TASK on r2SCAN geometries run on MgZnO2 (space group 26, Pmc2₁) with an Nb concentration of 6.6×10²⁰ cm⁻³ on Zn sites (3.12% of them), ordered alloy, periodically repeated neutral dopants, lattice constants fixed at the undoped r2SCAN values, no SOC (remark: not checked against measurements) finished: mean energy of the minority-spin Nb d level in the conduction band (above the valence band edge) = 6.30 eV, bottom of the minority-spin Nb d level in the conduction band (above the valence band edge) = 6.04 eV, top of the minority-spin Nb d level in the conduction band (above the valence band edge) = 6.70 eV, filling of the minority-spin Nb d level in the conduction band = 0.0 %, share on Nb of the minority-spin Nb d level in the conduction band = 64 %